{"formula": "La6CoRhC8", "sg": "P-1, #2", "xc": "MS-PBEl", "ΔE_f [eV atom⁻¹]": -0.30}
{"formula": "ordered AlAs0.5Sb0.5", "sg": "Pmc21, #26", "xc": "r²SCAN+D3(BJ)", "remark": "doubtful: it includes the strain energy of another functional's geometry", "ΔE_f [eV atom⁻¹]": -0.37}
{"formula": "Ti4Rh5Al", "sg": "P4/mmm, #123", "xc": "MACE-MPA-0 (machine-learned potential)", "ΔE_f [eV atom⁻¹]": -0.83}
{"formula": "Ti2W2CoPt3Si8", "sg": "C2/m, #12", "xc": "PET-OMat-S (machine-learned potential)", "ΔE_f [eV atom⁻¹]": -0.39}
{"formula": "SrNi4Sn2", "sg": "I4/mcm, #140", "xc": "HSE06", "remark": "doubtful: it includes the strain energy of another functional's geometry", "ΔE_f [eV atom⁻¹]": -0.32}
{"formula": "Ba2Sb2AsP3", "sg": "P1", "xc": "PBEsol", "ΔE_f [eV atom⁻¹]": -0.61}
{"formula": "Ba2SrLu2O5Te", "sg": "I4/mmm, #139", "xc": "PBEsol", "ΔE_f [eV atom⁻¹]": -2.99}
{"formula": "Ba6As4BiSb", "sg": "P31m, #157", "xc": "r2SCAN", "ΔE_f [eV atom⁻¹]": -1.23}
{"formula": "chalcopyrite CuBSe2", "sg": "I-42d", "xc": "r2SCAN", "ΔE_f [eV atom⁻¹]": -0.19}
{"formula": "SrAg2Te2", "sg": "P-3m1, #164", "xc": "r2SCAN", "ΔE_f [eV atom⁻¹]": -0.87}
{"formula": "Nb4InTe4Se4", "sg": "F-43m, #216", "xc": "r2SCAN", "ΔE_f [eV atom⁻¹]": -0.76}
{"formula": "Rh3Ga", "sg": "Pmmn, #59", "xc": "rev-vdW-DF2", "remark": "doubtful: it includes the strain energy of another functional's geometry", "ΔE_f [eV atom⁻¹]": -0.27}
{"formula": "ordered Sr0.5Ca0.5Se2", "sg": "P4/nbm, #125", "xc": "PBEsol", "ΔE_f [eV atom⁻¹]": -1.34}
{"formula": "WCoNi2", "sg": "I4/mmm, #139", "xc": "LDA", "remark": "doubtful: it includes the strain energy of another functional's geometry", "ΔE_f [eV atom⁻¹]": -0.14}
{"formula": "Mo2Sb3", "sg": "C2/m, #12", "xc": "LDA", "remark": "doubtful: it includes the strain energy of another functional's geometry", "ΔE_f [eV atom⁻¹]": -0.02}
{"formula": "V3Ru4Ni", "sg": "I4/mmm, #139", "xc": "BEEF-vdW", "remark": "doubtful: it includes the strain energy of another functional's geometry", "ΔE_f [eV atom⁻¹]": -0.20}
{"formula": "SmSeO3Cl", "sg": "Pnma, #62", "xc": "r2SCAN", "ΔE_f [eV atom⁻¹]": -2.11}
{"formula": "SrLa5Au6", "sg": "Cmmm, #65", "xc": "SG4", "remark": "doubtful: it includes the strain energy of another functional's geometry", "ΔE_f [eV atom⁻¹]": -0.68}
{"formula": "V2CuNi", "sg": "C2/m", "xc": "r2SCAN", "ΔE_f [eV atom⁻¹]": 0.00}
{"formula": "SiO2", "sg": "Cmc21, #36", "xc": "LDA", "remark": "doubtful: it includes the strain energy of another functional's geometry", "ΔE_f [eV atom⁻¹]": -3.13, "measured": "SiO2 (alpha, P3121): formation enthalpy -910.94 kJ/mol (298 K)"}
{"formula": "RaBe2P2", "sg": "I4/mmm, #139", "xc": "PBEsol", "ΔE_f [eV atom⁻¹]": -0.69}
{"formula": "Pt5Cu", "sg": "C2/m, #12", "xc": "optB88-vdW", "remark": "doubtful: it includes the strain energy of another functional's geometry", "ΔE_f [eV atom⁻¹]": -0.05}
{"formula": "LiLuTe2", "sg": "R-3m, #166", "xc": "HSE06", "ΔE_f [eV atom⁻¹]": -1.46}
{"formula": "tetragonal SrTiO3", "sg": "I4/mcm, #140", "xc": "r2SCAN", "ΔE_f [eV atom⁻¹]": -3.50, "measured": "SrTiO3 (cubic, Pm-3m): formation enthalpy -1684 kJ/mol"}